Calculated properties

r2SCAN meta-GGA predicts that Au2ScY in Amm2 (remark: elastically unstable) has a volumetric mass density of 9.99 g/cm3.